COTe [R3m], +2% [112̄0] uniaxial strain, lateral dimensions fixed by vdW-DF-cx (remark: doubtful) -> harmonic mean of the directional hole effective masses 1.630 m_e
ZrMoWO₈ [Cm], at a pressure of 3 GPa by MGGAC -> harmonic mean of the directional hole effective masses 1.885 m_e
C₁₂H₄Cl₄S₄ [P2₁/c], at a pressure of 4 GPa by LDA -> harmonic mean of the directional hole effective masses 4.973 m_e
Cd₃AsCl₃ [Pm] by r²SCAN -> harmonic mean of the directional hole effective masses 0.303 m_e, Voigt–Reuss–Hill shear modulus 6.21 GPa, aggregate Young's modulus Y (VRH) 16.16 GPa, Poisson's ratio (Hill) 0.302, longitudinal sound speed in the polycrystalline material 2.356 km s⁻¹
Zn4TeSSe2 [Cm] by PBEsol -> harmonic mean of the directional hole effective masses 0.272 m_e, configurational energy relative to the ordered Pm structure containing 62% unlike pairs -6.782 meV per atom
POBr₃ (phosphoryl tribromide) [Pmn2₁], at the lattice parameters of POCl₃ by r2SCAN+D4 -> harmonic mean of the directional hole effective masses 1.490 m_e
chalcopyrite-type CuPN₂, biaxially strained by -0.8% in the (100) plane by GLLB-SC (remark: doubtful) -> harmonic mean of the directional hole effective masses 1.713 m_e
R-phase bismuth iron oxide, (112̄0)-plane biaxial strain: +2%, cell clamped out of plane by HISS (remark: doubtful) -> harmonic mean of the directional hole effective masses 2.437 m_e